L12 Zn₃Ti by DFT-PBEsol => density of states within about 0.2 eV of the Fermi level 0.774 states/eV per atom, mean Fermi velocity 3.589 10⁵ m/s